First-principles data

the tantalum gallium silicide Ta$_6$GaSi (P$\bar{6}$m2) was studied in MS2, where its volume equals 17 Å³ per atom.
Within SOGGA11, V3GeN2 (P63/mmc) is found to have a volume of 11 Å³ per atom.
Within MACE-MPA-0 (machine-learned potential), Al$_2$Ir$_2$MnPdTi$_2$ (P$\bar{4}$m2) is found to have a volume of 14 Å³ per atom.
the hafnium zirconium vanadium nitride Hf$_3$Zr$_2$VN$_6$ (P3m1) (-1% biaxial strain in the (0001) plane) was studied in MACE-MPA-0 (machine-learned potential), where its volume equals 11 Å³ per atom.
Al$_2$BGaSb$_4$ (Imm2) was studied in PBEsol, where its volume equals 26 Å³ per atom.
Within r2SCAN+SOC, the scandium indium aluminum nitride ScIn$_3$AlN$_5$ (Imm2) (+2% biaxial strain in the (001) plane) is found to have a volume of 14 Å³ per atom.
Within N12, Zn4GeTeSe4 (I4/m) is found to have a volume of 20 Å³ per atom.
intermetallic BaPdGa (P2$_1$/c) was studied in HSE06, where its volume equals 28 Å³ per atom.